Computed values

Zr₀.₅₃Ta₀.₃₅Y₀.₁₂Ox glass by r²SCAN+rVV10 (remark: a learned potential made the glass) → isochoric specific heat capacity from harmonic phonons at 500 K 0.443 J g⁻¹ K⁻¹, isochoric specific heat capacity from harmonic phonons at 600 K 0.458 J g⁻¹ K⁻¹
amorphous Al62Lu38 oxide by r²SCAN+rVV10 (remark: a learned potential made the glass) → isochoric specific heat capacity from harmonic phonons at 100 K 0.155 J g⁻¹ K⁻¹, isochoric specific heat capacity from harmonic phonons at 150 K 0.239 J g⁻¹ K⁻¹, isochoric specific heat capacity from harmonic phonons at 200 K 0.310 J g⁻¹ K⁻¹, isochoric specific heat capacity from harmonic phonons at 250 K 0.366 J g⁻¹ K⁻¹, isochoric specific heat capacity from harmonic phonons at room temperature 0.409 J g⁻¹ K⁻¹, isochoric specific heat capacity from harmonic phonons at 400 K 0.468 J g⁻¹ K⁻¹
Hf₀.₇₄Mg₀.₁₉Al₀.₀₇Ox glass by r²SCAN+rVV10 (remark: a learned potential made the glass) → isochoric specific heat capacity from harmonic phonons at 100 K 0.124 J g⁻¹ K⁻¹, isochoric specific heat capacity from harmonic phonons at 150 K 0.189 J g⁻¹ K⁻¹, isochoric specific heat capacity from harmonic phonons at 200 K 0.241 J g⁻¹ K⁻¹, isochoric specific heat capacity from harmonic phonons at 250 K 0.281 J g⁻¹ K⁻¹, isochoric specific heat capacity from harmonic phonons at room temperature 0.310 J g⁻¹ K⁻¹, isochoric specific heat capacity from harmonic phonons at 400 K 0.347 J g⁻¹ K⁻¹
silicon yttrium oxynitride glass (Si₀.₇₂Y₀.₂₈O₁.₅₉₄N₀.₁₇₇) by r²SCAN+rVV10 (remark: a learned potential made the glass) → isochoric specific heat capacity from harmonic phonons at 100 K 0.224 J g⁻¹ K⁻¹, isochoric specific heat capacity from harmonic phonons at 150 K 0.348 J g⁻¹ K⁻¹, isochoric specific heat capacity from harmonic phonons at 200 K 0.450 J g⁻¹ K⁻¹, isochoric specific heat capacity from harmonic phonons at 250 K 0.533 J g⁻¹ K⁻¹, isochoric specific heat capacity from harmonic phonons at room temperature 0.602 J g⁻¹ K⁻¹, isochoric specific heat capacity from harmonic phonons at 400 K 0.702 J g⁻¹ K⁻¹
Si₀.₆₄B₀.₂₆La₀.₁Ox glass by r²SCAN+rVV10 (remark: a learned potential made the glass) → isochoric specific heat capacity from harmonic phonons at 500 K 0.855 J g⁻¹ K⁻¹, isochoric specific heat capacity from harmonic phonons at 600 K 0.914 J g⁻¹ K⁻¹
tin zinc oxide glass (Sn₀.₅₁Zn₀.₄₉O₁.₅₁) by r²SCAN+rVV10 (remark: a learned potential made the glass) → isochoric specific heat capacity from harmonic phonons at 500 K 0.484 J g⁻¹ K⁻¹, isochoric specific heat capacity from harmonic phonons at 600 K 0.498 J g⁻¹ K⁻¹
BCH glass (atomic ratio B:C:H = 78:13:9, ρ = 2.095 g/cm³) by r²SCAN+rVV10 (remark: a learned potential made the glass) → isochoric specific heat capacity from harmonic phonons at 100 K 0.167 J g⁻¹ K⁻¹, isochoric specific heat capacity from harmonic phonons at 150 K 0.395 J g⁻¹ K⁻¹, isochoric specific heat capacity from harmonic phonons at 200 K 0.660 J g⁻¹ K⁻¹, isochoric specific heat capacity from harmonic phonons at 250 K 0.918 J g⁻¹ K⁻¹, isochoric specific heat capacity from harmonic phonons at room temperature 1.15 J g⁻¹ K⁻¹, isochoric specific heat capacity from harmonic phonons at 400 K 1.51 J g⁻¹ K⁻¹
Ta₀.₅₆Sc₀.₄₄Ox glass by r²SCAN+rVV10 (remark: a learned potential made the glass) → isochoric specific heat capacity from harmonic phonons at 500 K 0.437 J g⁻¹ K⁻¹, isochoric specific heat capacity from harmonic phonons at 600 K 0.453 J g⁻¹ K⁻¹
amorphous Co51B25Cr16Al8 by r2SCAN meta-GGA (remark: a learned potential made the glass) → isochoric specific heat capacity from harmonic phonons at 500 K 0.537 J g⁻¹ K⁻¹, isochoric specific heat capacity from harmonic phonons at 600 K 0.548 J g⁻¹ K⁻¹
Si₀.₆₃Al₀.₂₇B₀.₁Ox glass by r²SCAN+rVV10 (remark: a learned potential made the glass) → isochoric specific heat capacity from harmonic phonons at 500 K 0.999 J g⁻¹ K⁻¹, isochoric specific heat capacity from harmonic phonons at 600 K 1.07 J g⁻¹ K⁻¹
silicon zirconium oxynitride glass (Si₀.₉₃Zr₀.₀₇O₀.₁₈₁N₁.₂₁₃) by r²SCAN+rVV10 (remark: a learned potential made the glass) → isochoric specific heat capacity from harmonic phonons at 500 K 0.883 J g⁻¹ K⁻¹, isochoric specific heat capacity from harmonic phonons at 600 K 0.947 J g⁻¹ K⁻¹
SiCNH glass (atomic ratio Si:C:N:H = 9:63:6:22, ρ = 2.760 g/cm³) by r²SCAN+rVV10 (remark: a learned potential made the glass; the glass is under strong stress) → isochoric specific heat capacity from harmonic phonons at 100 K 0.121 J g⁻¹ K⁻¹, isochoric specific heat capacity from harmonic phonons at 150 K 0.266 J g⁻¹ K⁻¹, isochoric specific heat capacity from harmonic phonons at 200 K 0.428 J g⁻¹ K⁻¹, isochoric specific heat capacity from harmonic phonons at 250 K 0.594 J g⁻¹ K⁻¹, isochoric specific heat capacity from harmonic phonons at room temperature 0.755 J g⁻¹ K⁻¹, isochoric specific heat capacity from harmonic phonons at 400 K 1.04 J g⁻¹ K⁻¹
Al₀.₇₄Si₀.₁₈Y₀.₀₈Ox glass by r²SCAN+rVV10 (remark: a learned potential made the glass) → isochoric specific heat capacity from harmonic phonons at 100 K 0.224 J g⁻¹ K⁻¹, isochoric specific heat capacity from harmonic phonons at 150 K 0.381 J g⁻¹ K⁻¹, isochoric specific heat capacity from harmonic phonons at 200 K 0.518 J g⁻¹ K⁻¹, isochoric specific heat capacity from harmonic phonons at 250 K 0.631 J g⁻¹ K⁻¹, isochoric specific heat capacity from harmonic phonons at room temperature 0.721 J g⁻¹ K⁻¹, isochoric specific heat capacity from harmonic phonons at 400 K 0.847 J g⁻¹ K⁻¹
Al₀.₄₉Zr₀.₂K₀.₁₇B₀.₁₄Ox glass by r²SCAN+rVV10 (remark: a learned potential made the glass) → isochoric specific heat capacity from harmonic phonons at 100 K 0.261 J g⁻¹ K⁻¹, isochoric specific heat capacity from harmonic phonons at 150 K 0.393 J g⁻¹ K⁻¹, isochoric specific heat capacity from harmonic phonons at 200 K 0.501 J g⁻¹ K⁻¹, isochoric specific heat capacity from harmonic phonons at 250 K 0.588 J g⁻¹ K⁻¹, isochoric specific heat capacity from harmonic phonons at room temperature 0.657 J g⁻¹ K⁻¹, isochoric specific heat capacity from harmonic phonons at 400 K 0.754 J g⁻¹ K⁻¹
W–Si–N glass (56 at.% W, 5 at.% Si and 39 at.% N) by r2SCAN meta-GGA (remark: a learned potential made the glass) → isochoric specific heat capacity from harmonic phonons at 100 K 0.0977 J g⁻¹ K⁻¹, isochoric specific heat capacity from harmonic phonons at 150 K 0.129 J g⁻¹ K⁻¹, isochoric specific heat capacity from harmonic phonons at 200 K 0.152 J g⁻¹ K⁻¹, isochoric specific heat capacity from harmonic phonons at 250 K 0.169 J g⁻¹ K⁻¹, isochoric specific heat capacity from harmonic phonons at room temperature 0.182 J g⁻¹ K⁻¹, isochoric specific heat capacity from harmonic phonons at 400 K 0.198 J g⁻¹ K⁻¹
Cu–N glass (68 at.% Cu and 32 at.% N) by r2SCAN meta-GGA (remark: a learned potential made the glass) → isochoric specific heat capacity from harmonic phonons at 100 K 0.260 J g⁻¹ K⁻¹, isochoric specific heat capacity from harmonic phonons at 150 K 0.325 J g⁻¹ K⁻¹, isochoric specific heat capacity from harmonic phonons at 200 K 0.372 J g⁻¹ K⁻¹, isochoric specific heat capacity from harmonic phonons at 250 K 0.407 J g⁻¹ K⁻¹, isochoric specific heat capacity from harmonic phonons at room temperature 0.432 J g⁻¹ K⁻¹, isochoric specific heat capacity from harmonic phonons at 400 K 0.464 J g⁻¹ K⁻¹